Calculated properties

r2SCAN+rVV10 gives the reaction O-Fe(acac)2* + H2O → O-Fe(OH)(acac)* + Hacac (co-reactant's ligand exchange; following O-H* + Fe(acac)3 → O-Fe(acac)2* + Hacac; the grafted Fe is bonded to one O of the surface) on OH-terminated α-cristobalite SiO2(101), 4.9 single SiOH/nm² (1.63 nm² cell) (remark: not checked against measurements) an adsorption energy before reaction (negative if bound) of -0.86 eV, a reaction energy (from the separated reactants to the separated products) of 0.78 eV, a reaction energy (from the separated reactants to the adsorbed products, before desorption) of 0.07 eV and a desorption energy of the gaseous product of 0.72 eV.
B3LYP-D4/C-PCM gives the second intermediate in the aqueous cleavage of the Sc-O bond of Sc(OH)2(H2O)-OSi(OH)3 (a cluster model of a silicate of Sc) by F⁻ (3 further explicit waters, etchant at 1 mol/L, a path on which the metal first binds the new group; at this point: with the bond whole and a new group other than water on the metal) a Sc-O distance (bond to the leaving group) of 2.367 Å, a Sc-F distance (new bond) of 1.945 Å and an angle between the new bond and the bond to the leaving group of 174 degrees.
HSE06 on r2SCAN geometries predicts that a Ga atom (bonded to 4 O; to 5 O without the defect; 2.19 Å from the defect) at an O vacancy holding one H (charge +1; as H on metal; the missing O was bonded to 3 Ga; nearest metals Ga at 1.7 Å, Ga at 1.9 Å, Ga at 2.2 Å, In at 3.2 Å and Ga at 3.7 Å) in a-In-Ga-O (cation ratio In:Ga = 1:2) (remark: such values missed their lab check; a learned potential made the glass; includes a lasting rearrangement of the glass) has a quadrupole coupling C_Q of ⁷¹Ga of -17.8 MHz.
TASK predicts that P_Si close to the HfO2–Si(001) interface (3.1 Å into the Si from interface 1, the upper (001) face of Si against HfO2) (remark: one site in one model; shallow levels aren't counted) has a stable charge across the gap of Si of 1 e.
PBEsol ΔSCF on r2SCAN+rVV10 geometries predicts that a C atom (bonded to 3 H and Al; C-Al 1.97 Å) of intact adsorbed AlMe2Cl on hydroxyl-covered monoclinic ZrO2(-111) with a bridging OH density of 4.5 × 10¹⁴ cm⁻² (coverage 0.75 per nm²) (remark: its lab check passed, but had no case like this; partly dissociated, with a bond stretched by over 18%; a bond of the surface opens) has a core-level C 1s binding energy (from the vacuum level of the adsorbate-free surface, calibrated to one measured line) of 287.90 eV.
HSE06 on r2SCAN geometries gives an O atom (bonded to 2 In and 1 Zn; 3.72 Å from the defect) at interstitial H (charge -1; as a hydroxyl; nearest metals Zn at 2.5 Å, Zn at 2.6 Å, Zn at 2.6 Å, In at 2.7 Å and In at 2.8 Å) in a-In-Zn-O (cation ratio In:Zn = 2:1) (remark: such values missed their lab check; a learned potential made the glass; it may ionize in a larger cell; metals trap two of the electrons, and in HSE06 such forms are almost never as stable as charge +1) a quadrupole coupling C_Q of ¹⁷O of 5.22 MHz.
r2SCAN meta-GGA predicts that an additional nickel atom in the amorphous Y2Si2O7 matrix (charge +3, mean over cells' lowest sites) (remark: this method missed its lab check; a learned potential made the glass) has a distance from Ni to its nearest atom of 1.85 Å.
HSE06 hybrid DFT predicts that N_O defect near the interface between amorphous SiO2 and the amorphous InGaZnO4 beneath it (1.3 Å into the amorphous SiO2 from interface 1, at a site bonded to 2 Si + 1 Zn) (remark: one site in one model; this method missed its lab check; includes rebonding) has a vertical level above valence band of amorphous InGaZnO4 (charge 0 to -1) of 3.23 eV, a relaxation energy after the vertical transition (charge 0 to -1) of 1.32 eV, a vertical level above valence band of amorphous InGaZnO4 (charge -1 to 0) of 0.67 eV, a relaxation energy after the vertical transition (charge -1 to 0) of 1.24 eV and a mass-weighted displacement ΔQ between the charge states (0/-1) of 5.6 amu^½ Å.
DD-r2SCAN gives Ga on Al's site next to interstitial H in alpha-Al2O3 (R-3c) (net spin 1 μB at charge 0 and 0 μB at charge -1) (remark: one charge is never the lowest (negative U); such barriers missed their lab check, and real ones can be far lower) a classical capture barrier from the configuration-coordinate curves (electron capture at charge 0) of 0.46 eV, a Marcus capture barrier (electron capture at charge 0) of 0.43 eV, a classical capture barrier from the configuration-coordinate curves (hole capture at charge -1) of 1.88 eV and a Marcus capture barrier (hole capture at charge -1) of 1.11 eV.
detailed balance with unit sticking on RPBE//rev-vdW-DF2 predicts that AlH2(dmap) adsorbed on Ni(111) (dmap: 1-dimethylamino-2-propoxide) (remark: the same calculation in rev-vdW-DF2 missed its lab check on binding energies; some starts fell apart, so it may be short-lived) has a log10 of the desorption rate constant in s⁻¹ (200 °C) of 10.6, a log10 of the desorption rate constant in s⁻¹ (300 °C) of 11.8 and a log10 of the desorption rate constant in s⁻¹ (400 °C) of 12.7.
DD-RSH-CAM gives Pb on Zn's site in MgZnSe2 (P-4m2) (an ordered alloy) (remark: spin-orbit coupling matters here, and is left out) a transition level above valence band (+2/+1) of 1.02 eV, a transition level below conduction band (+2/+1) of 2.74 eV, a transition level above valence band (+1/0) of 1.53 eV and a transition level below conduction band (+1/0) of 2.22 eV.
rev-vdW-DF2 gives the band of the Si-C stretch of CH3 bonded to Si (one mode per cell) at the reacting site after the step SiH3CH3(g) → SiH2CH3* + H* (at the two atoms of one dimer (bare Si and bare Si)) on clean Si(001)-2×1 (2.4 nm² cell) (remark: the product may have lower forms) a harmonic wavenumber of 688 cm-1.